compound  symmetry  system  functional  remark  result
non-crystalline In–Ga–Zn oxide with [In]:[Ga]:[Zn] = 1:3:2  -  O atom (bonded to 1 In, 1 Ga and 1 Zn; 2.80 Å from the defect) at an O vacancy holding two H (charge +2; as one H on metal and a hydroxyl; the missing O was bonded to 2 In, 1 Ga and 1 Zn; nearest metals Ga at 1.7 Å, In at 2.2 Å, Zn at 2.6 Å, In at 2.7 Å and Ga at 3.7 Å)  DFT-r2SCAN  such values missed their lab check; a learned potential made the glass  nuclear quadrupole coupling constant C_Q of ¹⁷O 5.47 MHz; electric-field-gradient (EFG) asymmetry η 0.52
gas-phase reaction RuO4 + SiCl(OSiH3)3 → RuO3(OSi(OSiH3)3)Cl  -  second reactant: a molecular model of a chloride; surface modeled: silica  ωB97M-V//ωB97X-D3(BJ)  -  Eckart κ(T) for the highest transition state at T = 100 °C 1; Eckart κ(T) for the highest transition state at T = 200 °C 1; Eckart κ(T) for the highest transition state at T = 300 °C 1; Eckart κ(T) for the highest transition state at T = 400 °C 1
copper (Cu)  -  -  r2SCAN + Boltzmann transport  -  phonon contribution to the electrical resistivity at 295 K 1.66 μΩ·cm; phonon contribution to the electrical resistivity at 373 K 2.14 μΩ·cm; phonon contribution to the electrical resistivity at 673 K 3.96 μΩ·cm
uncharged 180° domain wall in an SnS-type monolayer of SnS  -  at +4% strain along the armchair axis with the other axis held, started between two rows, two walls per 10 cells  r2SCAN+rVV10  not checked against measurements; the wall may be at a saddle, and functionals differ widely  domain wall energy (negative if stripe domains are favored) 77.77 meV/Å; wall width (from the steepest gradient between rows) 2.9 Å; ratio of the peak polar displacement between domain walls to that of the monodomain layer 1.02
β-Si3N4  P63/m  C on Si's site, charge -3, spin 1/2, about C1 symmetry, nucleus: Si with 4 N at 1.71 to 2.13 Å and 1 C at 1.94 Å, 1.94 Å from the atom with the most spin  DD-PBE0 on HSE06 geometries  this charge is never the stable one; the isotropic part lacks core polarization  isotropic hyperfine interaction with the ²⁹Si nucleus 28.2 MHz; ²⁹Si anisotropic hyperfine parameter b (with A∥ = a + 2b) 1.61 MHz
the asymmetric 27.8° grain boundary (2 -8 7)/(-10 4 1) (Σ13) in CsCl-type NiAl  -  -  r2SCAN + Landauer transport  this method missed its lab check on pure metals' clean boundaries; a form of nearly equal energy has another resistance  specific resistance (resistance × area) 0.672 fΩ m²; mean electron reflection probability for incidence from the (2 8̄ 7) grain 41.6 %; mean electron reflection probability for incidence from the (1̄0 4 1) grain 39.8 %; Landauer conductance divided by cross-sectional area 0.6060 ×10¹⁵ S/m²
the gas-phase protolysis WF6 + (CH3)3CNH2 → W((CH3)3CNH)F5 + HF  -  -  transition-state theory with Eckart tunneling on ωB97M-V//ωB97X-D3(BJ)  this method missed its lab check on rates  log10 k_HPL at 100 °C (k in cm³/molecule/s) -28.3; log10 k_HPL at 200 °C (k in cm³/molecule/s) -25.5; log10 k_HPL at 300 °C (k in cm³/molecule/s) -23.7; log10 k_HPL at 400 °C (k in cm³/molecule/s) -22.4
amorphous In-Ga-Zn oxide (In:Ga:Zn = 3:1:2)  -  O atom (of a hydroxyl; neighbours Zn at 2.01 Å (which has 6 O), In at 2.18 Å (5 O), In at 2.36 Å (6 O); H at 0.967 Å; 0.97 Å from the defect) at interstitial H (charge +1; as a hydroxyl; nearest metals Zn at 2.4 Å, In at 2.5 Å, Ga at 2.6 Å, Ga at 2.9 Å and In at 2.9 Å)  HSE06 ΔSCF on r2SCAN geometries  a learned potential made the glass; includes a lasting rearrangement of the glass; without the cell's charged background, about 0.2 eV higher per unit of positive charge  O 1s BE shift vs. mean O BE of the defect-free film 1.61 eV
diamond cubic Si  Fd-3m  Zn on Si's site next to interstitial F, charge +1, spin 1, about Cs symmetry, nucleus: Si with 4 Si at 2.36 to 2.37 Å, 3.69 Å from the atom with the most spin, mean of 6 alike  DFT-HSE06  the ground state is unsure; not fully relaxed; sensitive to the k-mesh  Voronoi atomic spin population ρ 0.027 electrons; Ns↑ − Ns↓ in the atom's PAW sphere 0.001 electrons; atomic p spin population ρp (PAW sphere) 0.012 electrons; d-orbital spin population in the atom's PAW sphere 0.001 electrons
amorphous SiO₂ surface bearing 4.1 OH groups per nm²  -  reaction O-H* + RuCpEt(CO)2 → O-Ru(C5H5)(CO)2* + C2H6 (RuCpEt(CO)2 = dicarbonyl(cyclopentadienyl)(ethyl)ruthenium) at a full inhibitor layer of (dimethylamino)trimethylsilane (bound by SiMe3(NMe2) + H* → SiC3H9* + C2H7N; 2.8 per nm²), less one molecule per cell,, 10 Pa gas pressure, 1.45 nm² cell  transition-state theory on HSE06-D3(BJ)//r2SCAN+rVV10  not checked against measurements; a spectator ligand has slipped on or left its metal; one patch of a glass that a learned potential made; the slab has a lower form; with estimated vibrations  log10 of the surface reaction rate constant relative to the adsorbed state, k in s⁻¹, T = 250 °C -13.9
As(O)H⁺ (rearranged) + H + 2e⁻ channel in the electron ionization of gas-phase As(O)H₂  -  -  B2GP-PLYP-D3(BJ)//ωB97X-D3(BJ)  not checked against measurements  thermochemical threshold at 0 K 9.59 eV
substrate-free HfO₂ film 8 cation layers thick, cut parallel to the (110) plane of the monoclinic P21/c crystal  -  F substituted for O at 2 F per O, 2 O replaced per 38 Å² on each face  one-shot HSE06 on r2SCAN+rVV10 orbitals and geometries  not checked against measurements; the k-mesh can miss a band edge  mean ionization potential (IP) of the top and bottom surfaces 10.62 eV; EA (average of both surfaces) 4.61 eV; computed band gap (counting any surface states) 6.01 eV
amorphous In-Ga-Zn oxide (In:Ga:Zn = 5:1:6)  -  O atom (bonded to 1 In and 3 Zn at 1.97 to 2.11 Å), defect-free, quenched sample 1  HSE06 on r2SCAN geometries  such values missed their lab check; a learned potential made the glass  nuclear quadrupole coupling constant C_Q of ¹⁷O 2.26 MHz
thermal ALD of CoSi2 on Si-terminated CoSi2(111) from CoCp(CO)2, then SiH3N(CH3)2  -  doses: 10 Pa for 2 s then 100 Pa for 10 s, with 5 s purges  a mean-field microkinetic model on optB88-vdW//rev-vdW-DF2 (worse than guessing on published processes)  this model missed its lab check; growth from the precursor alone may be false; the model has no sink for the precursor's carbon, so any that stays limits growth; no growth of CoSi2, with solid C favoured; that may be false, as this functional puts deposition too far uphill; not yet steady  net growth per cycle (GPC) of Co at 200 °C 0.011 atoms/nm²; net growth per cycle (GPC) of Si at 200 °C 0.023 atoms/nm²
gas-phase dissociation MgCl(SMe)⁻ → MgCl + SMe⁻  -  -  ωB97M-V//ωB97X-D3(BJ)  not checked against measurements  D(0 K) 2.30 eV
[WO₂(OH)₂(H₂O)₂](aq) + HF(aq) = [WO₂F(OH)(H₂O)₂](aq) + H₂O  -  -  DLPNO-CCSD(T)/CBS//B3LYP-D4 plus ωB97M-V/SMD solvation with no outer waters  not checked against measurements, and ωB97M-V/SMD's mean absolute error on binding constants is 8.1 log units  log Keq at 25 °C 6.7